Computed values

| Crystal | Space group | System | Theory | Remark | Result |
|---|---|---|---|---|---|
| monoclinic In3YS6 | P21/m, monoclinic | - | r²SCAN | - | phonon free energy at 50 K 34 meV atom⁻¹; phonon free energy at 100 K 31 meV atom⁻¹; phonon free energy at 200 K 13 meV atom⁻¹; phonon free energy at 298 K -15 meV atom⁻¹; phonon free energy at 600 K -144 meV atom⁻¹; phonon free energy at 1000 K -373 meV atom⁻¹ |
| rhombohedral Sc2Rb3Cl9 | R-3c, rhombohedral | - | r2SCAN+rVV10 | - | mean phonon frequency ⟨ω⟩ for Rb atoms 58 1/cm; mean phonon frequency ⟨ω⟩ for Sc atoms 239 1/cm; mean phonon frequency ⟨ω⟩ for Cl atoms 158 1/cm |
| orthorhombic CoNbB2 | Pnma, orthorhombic | - | r²SCAN | - | maximum phonon frequency 771 1/cm; first moment of the normalized phonon density of states 406 1/cm; ΘD from the first moment of the phonon DOS 778 K; widest gap in the phonon density of states 103 1/cm; phonon zero-point energy EZP 75.4 meV atom⁻¹; specific heat at constant volume at 298 K 0.414 J/g·K |
| SrTm2O4 | Pnma | - | r²SCAN | - | high-frequency dielectric constant 3.82; ε0 − ε∞ 13.0; optical index n 1.95; birefringence δ 0.045; reflectance R (hν < Eg) 0.104; clamped-ion polarisability 11.3 Å³ per formula unit |
| inverse trirutile WCr2O6 | P42/mnm, tetragonal | - | PBEsol+U | - | static εr 18 |
| orthorhombic PbCaBa | Pnma, orthorhombic | at 300 K | r²SCAN | - | lattice thermal conductivity along the a axis within a single 100 nm grain 1.1 W/mK; phonon thermal conductivity in the b direction inside one 100 nm grain 1.6 W/mK; κL along c in a single 100 nm grain 1.2 W/mK |
| orthorhombic HfBa2SeS3 | Immm, orthorhombic | - | r2SCAN+rVV10 and r2SCAN | - | frequency of the most intense IR-active phonon 355 1/cm; IR intensity of the most intense mode 1052 km/mol; total intensity of the IR-active modes 4566 km/mol; maximum polar-mode LO frequency ωLO 420 1/cm |
| Mg30MnFeO32 | Pmmm | - | r2SCAN+U | - | Mg rms displacement from equilibrium along a, ⟨u_a²⟩^(1/2), at 298 K 0.063 Å; square root of the b-axis mean-square displacement of Mg at 298 K 0.063 Å; root-mean-square displacement of magnesium along the c axis at 298 K 0.063 Å; Mn rms displacement from equilibrium along a, ⟨u_a²⟩^(1/2), at 298 K 0.061 Å; square root of the b-axis mean-square displacement of Mn at 298 K 0.063 Å; root-mean-square displacement of manganese along the c axis at 298 K 0.062 Å |
| cubic ordered Mg0.25Zn0.75S | P-43m, cubic | - | r²SCAN | - | C11 97.7 GPa; C12 61.1 GPa; C44 42.9 GPa |
| monoclinic Pd2Ni2Ti2ZrAs4 | Pm, monoclinic | free holes | HSE06+SOC | - | peak τ-scaled power factor σS²/τ at 300 K 4.4 ×10¹⁰ W/(m K² s); peak τ-scaled power factor σS²/τ at 600 K 6.5 ×10¹⁰ W/(m K² s); peak τ-scaled power factor σS²/τ at 900 K 5.4 ×10¹⁰ W/(m K² s) |
| cubic SnPtSe | P213, cubic | at 300 K | r²SCAN | - | median mean free path Λ of thermal energy carriers 130 nm; median group velocity of heat-carrying phonons 2.2 km/s; κ-weighted median phonon relaxation time 55 ps |
| tetragonal HgLiPO4 | P-421m, tetragonal | at 600 K | r2SCAN+rVV10 | - | frequency at 50% cumulative lattice thermal conductivity 50 1/cm; frequency at 90% cumulative lattice thermal conductivity 191 1/cm |
| orthorhombic Mo2CaO4 | Pmmn, orthorhombic | - | r2SCAN+U | without LO-TO splitting | highest Γ-point phonon frequency 615 1/cm |
| trigonal ordered W0.5Mo0.5S2 | P-3m1, trigonal | at 600 K | r2SCAN+rVV10 | - | cubic-to-harmonic force ratio in percent at classical thermal displacements 17; 100 × τ_4ph⁻¹/τ_total⁻¹ for heat-carrying modes 9; percentage contribution of tunneling to thermal conductivity 0.00 |
| rhombohedral AlInZn3Se6 | R3, rhombohedral | - | r2SCAN+rVV10 and r2SCAN | signs depend on the cell's orientation | d11 coefficient 1.8 pC/N; d14 coefficient 1.2 pC/N; d15 coefficient -4.9 pC/N; d22 coefficient -0.5 pC/N; d31 coefficient -1.2 pC/N; d33 coefficient 1.5 pC/N |
| gamma-CuTi-type AgTi | - | at 600 K | r²SCAN | metallic, and in good metals electrons carry most of the heat; by r2SCAN, their part is 71 W/(m K) at 300 K; the lattice part leaves out scattering by electrons, so may be too high | lattice thermal conductivity 3.9 W/mK; isotopically pure κph 3.9 W/mK; κ_lat (grain size 100 nm) 3.5 W/mK; thermal diffusivity α (lattice only) 1.6 mm²/s; isochoric heat capacity per unit volume 2.38 MJ/(m³ K); heat-capacity-weighted anharmonic linewidth-to-frequency ratio in percent 2.9 |
| Sn7GeO16 | Immm | - | r2SCAN+SOC | - | intrinsic carrier density at 900 K 8.3e+14 cm⁻³ |
| monoclinic NbOI3 | C2, monoclinic | - | r2SCAN+rVV10 and r2SCAN | - | maximum longitudinal piezoelectric coefficient e33* 2.61 C/m2; maximum longitudinal piezoelectric strain coefficient 39.2 pC/N; max. shear d coefficient 37.8 pC/N; unsigned hydrostatic piezo coefficient dh 24.4 pC/N; maximum longitudinal piezoelectric voltage coefficient g33* 197 mV m/N; maximum thickness-mode electromechanical coupling coefficient k_t² 50.1 % |
| orthorhombic Li2CsCl3 | Pbcn, orthorhombic | free holes | r2SCAN+SOC | - | peak τ-scaled power factor σS²/τ at 300 K 10 ×10¹⁰ W/(m K² s); peak τ-scaled power factor σS²/τ at 600 K 17 ×10¹⁰ W/(m K² s); peak τ-scaled power factor σS²/τ at 900 K 20 ×10¹⁰ W/(m K² s) |
| Ba2Bi2O5 | P4/mmm | - | r2SCAN+SOC | The undoped crystal's own electrons and holes change the coefficient by 10 μV/K or more up to 10²⁰ per cm³ at 300 K, up to 10²⁰ at 600 K and up to 10²⁰ at 900 K, and the second set's often at heavier doping and lower temperature too. Those values, of which some even have their sign reversed, hang on the overlap, and on giving electrons and holes the same relaxation time. r2SCAN can close a real gap. HSE06 gives these bands no gap | σa/τ (undoped, 300 K) 44 ×10¹⁸ per Ω m s; σa/τ (undoped, 600 K) 45 ×10¹⁸ per Ω m s; σa/τ (undoped, 900 K) 47 ×10¹⁸ per Ω m s; ratio of c-axis electrical conductivity to relaxation time at 300 K without doping 32 ×10¹⁸ per Ω m s; ratio of c-axis electrical conductivity to relaxation time at 600 K without doping 34 ×10¹⁸ per Ω m s; ratio of c-axis electrical conductivity to relaxation time at 900 K without doping 36 ×10¹⁸ per Ω m s |
| tetragonal PbLi2GeS4 | I-42m, tetragonal | - | r²SCAN | - | cell volume per atom 21 Å³ per atom |
| LaRh3Si2 | Imma | - | r²SCAN | - | plasma frequency 2.7 eV; square root of the mean-square Fermi velocity 0.54 ×10⁶ m/s; ω_log 17 meV; coupling-weighted RMS phonon energy 25 meV; λ⟨(ħω)²⟩ 77 meV²; phonon energy at which the cumulative electron-phonon coupling λ(ω) reaches half its total 15 meV |
| BaRuTeO6 | P312 | - | r2SCAN and HSE06 | - | maximum longitudinal piezoelectric coefficient e33* 0.17 C/m2; maximum longitudinal piezoelectric strain coefficient 2.4 pC/N; max. shear d coefficient 5.3 pC/N; unsigned hydrostatic piezo coefficient dh 0.0 pC/N; maximum longitudinal piezoelectric voltage coefficient g33* 22.0 mV m/N; maximum thickness-mode electromechanical coupling coefficient k_t² 0.1 % |
| trigonal ordered Mg0.5Zn0.5Te | P3m1, trigonal | electron carriers | r2SCAN+SOC | - | Seebeck coefficient S at T = 600 K and doping concentration 1e+18 cm⁻³ -346 μV/K; Seebeck coefficient S at T = 600 K and doping concentration 1e+19 cm⁻³ -165 μV/K; Seebeck coefficient S at T = 600 K and doping concentration 1e+20 cm⁻³ -59 μV/K |
| Al5O6(BO3) | Cmc21 | electrons | HSE06+SOC | - | Seebeck coefficient S at T = 600 K and doping concentration 1e+18 cm⁻³ -492 μV/K; Seebeck coefficient S at T = 600 K and doping concentration 1e+19 cm⁻³ -296 μV/K; Seebeck coefficient S at T = 600 K and doping concentration 1e+20 cm⁻³ -122 μV/K |
| monoclinic Ga7BN8 | Cm, monoclinic | - | r²SCAN | - | specific heat at constant volume at 298 K 0.439 J/g·K |
| LaAsO4 | I41/a | - | HSE06 | - | high-frequency dielectric constant 3.54; optical index n 1.88; birefringence δ 0.016; reflectance R (hν < Eg) 0.093; clamped-ion polarisability 8.75 Å³ per formula unit |
| α-BeH2 | Ibam, orthorhombic | electron carriers | r2SCAN+SOC | - | Seebeck coefficient S at T = 300 K and doping concentration 1e+18 cm⁻³ -463 μV/K; Seebeck coefficient S at T = 300 K and doping concentration 1e+19 cm⁻³ -268 μV/K; Seebeck coefficient S at T = 300 K and doping concentration 1e+20 cm⁻³ -103 μV/K; Seebeck coefficient S at T = 300 K and doping concentration 1e+21 cm⁻³ -45 μV/K |
| orthorhombic CuYSrSe2S | Cmcm, orthorhombic | electron carriers | HSE06+SOC | - | Seebeck coefficient S at T = 600 K and doping concentration 1e+18 cm⁻³ -506 μV/K; Seebeck coefficient S at T = 600 K and doping concentration 1e+19 cm⁻³ -311 μV/K; Seebeck coefficient S at T = 600 K and doping concentration 1e+20 cm⁻³ -134 μV/K |
| tetragonal Zn2SiS4 | I-42m, tetragonal | - | r²SCAN | without LO-TO splitting | highest Γ-point phonon frequency 527 1/cm |
| PdAuTeO6 | C2/c | - | r²SCAN | without LO-TO splitting | highest Γ-point phonon frequency 667 1/cm |
| orthorhombic KGeON | Pca21, orthorhombic | - | r²SCAN | - | maximum polar-mode LO frequency ωLO 864 1/cm |